Within HSE06 on r²SCAN geometries, a Zn atom (bonded to 4 O; to 5 O without the defect; 2.86 Å from the defect) at interstitial H (charge -1; as H on metal; nearest metals Ga at 1.6 Å, Zn at 1.8 Å, Zn at 2.9 Å, Ga at 3.1 Å and Zn at 3.5 Å) in am-InGaZnO$_4$ (remark: such values missed their lab check; a learned potential made the glass; usually not the lowest form at this charge; includes a lasting rearrangement of the glass) is found to have a C_Q(⁶⁷Zn) of -16.5 MHz.
A Zn atom (bonded to 4 O; 2.87 Å from the defect) at interstitial H (charge -1; as H on metal; nearest metals Zn at 1.6 Å, Ga at 2.4 Å, Zn at 2.8 Å, Zn at 2.9 Å and Zn at 3.0 Å) in non-crystalline In–Ga–Zn oxide with [In]:[Ga]:[Zn] = 1:3:6 was studied in HSE06 on r²SCAN geometries (remark: such values missed their lab check; a learned potential made the glass; usually not the lowest form at this charge), where its C_Q(⁶⁷Zn) equals -21.5 MHz.